DFT results

CoPd(1 1 0) surface (Pmmm), 6.4-Å-thick slab by r²SCAN => work function 4.92 eV